First-principles data

## CuC<sub>5</sub>O<sub>2</sub>N<sub>2</sub>H<sub>3</sub>Br (Pmc2<sub>1</sub>)
r²SCAN+rVV10 results
net magnetic moment of the monolayer: 1 μB per formula unit
layer thickness z<sub>max</sub> − z<sub>min</sub> from atomic coordinates: 7.80 Å
layer-to-layer distance in the crystal: 6.40 Å
minimum interlayer atom–atom distance: 2.77 Å

## cuprite Cu<sub>2</sub>O, Cl atom occupying an O lattice site (Cl<sub>O</sub>)
DFT-r2SCAN results
metastable donor level (+/0) above E<sub>v</sub>: 0.02 eV